First-principles data

When InB$_3$O$_6$ (C2) is calculated with DFT (r2SCAN), the r2SCAN-calculated ε$_{inf}$ is 2.66. When Ca$_6$N$_3$ClF$_2$ (P$\bar{3}$m1) is calculated with DFT (r2SCAN), the r2SCAN-calculated ε$_{inf}$ is 4.12. We ran DFT (r2SCAN) on Mg$_3$ZnTe$_4$ (P$\bar{4}$3m) and found that its r2SCAN-calculated ε$_{inf}$ is 5.57. When La2Si2O7 (P21/c) is calculated with DFT (r2SCAN), the r2SCAN-calculated ε$_{inf}$ is 3.21.